| compound | space group | system | method | remark | result |
|---|---|---|---|---|---|
| Zr₂(CN₂)N₂ | P3̄m1 | Heᵢ defect | r2SCAN | - | He–host binding energy for a single guest atom -0.66 eV; ΔV on adding one He atom 2.4 Å3; change in total magnetic moment of the cell on adding one He atom 0.00 μ_B |
| Zr4Ti5N10 | P-1 | interstitial He | r2SCAN | in a cell of 19 atoms | He–host binding energy for a single guest atom -0.84 eV; ΔV on adding one He atom 1.6 Å3 |
| orthorhombic PtGe | - | Heᵢ defect | r2SCAN | - | He–host binding energy for a single guest atom -2.36 eV; ΔV on adding one He atom 6.1 Å3; change in total magnetic moment of the cell on adding one He atom 0.00 μ_B |
| KLaO₂ | P6₃/mmc | Heᵢ defect | r2SCAN | in a cell of 24 atoms | He–host binding energy for a single guest atom -0.44 eV; ΔV on adding one He atom 3.3 Å3 |